Crystal	Space group	System	Method	Remark	Result
RaCrS2	-	(001) thin film, ~9 Å thick, indexed on the ordered crystal's axes, outermost S replaced by Te	PBEsol	-	average distance from each atom to its closest neighbor 2.750 angstrom; vertical height h between the lowest and highest atoms 7.122 angstrom; nearest-neighbor distance between a substituted site and the rest of the film 2.753 angstrom
Sc3Pt2In	P4/mmm	(101) surface, 12.6 Å film	r2SCAN+SOC	-	work function Φ 3.78 eV
SnPSe3	P21/c, #14	Bi_Se center (site 2 of 3), substituted fraction x = 1/24	r2SCAN+rVV10	doubtful: it includes the strain energy of another functional's geometry	substitutional energy 1.26 eV
ScHfAu4	P4/mmm, #123	-	PET-OMAD-S (machine-learned potential)	without LO-TO splitting	highest Γ-point phonon frequency 231 cm-1
Pt5S2Se3Te5	P3m1	neutral Te vacancy (site 1 of 5), 60-atom cell	r2SCAN+D3(BJ)	-	near-Fermi-level density of states (DOS, window half-width ≈ 0.4 eV) 0.284 states/eV per atom
LaPt	-	(110) thin film, ~13 Å thick	BLYP	-	near-Fermi-level density of states (DOS, window half-width ≈ 0.2 eV) 0.591 states/eV per atom
BaHfSe3	Cmcm, #63	(010) face, 10.7 Å slab	optB88-vdW	-	theoretical electronic band gap 0.49 eV
CaTi2Ga4	I4/mmm, #139	(100) face, 3.4 Å slab	HSE06	doubtful: it includes the strain energy of another functional's geometry	specific surface energy 1.58 J/m2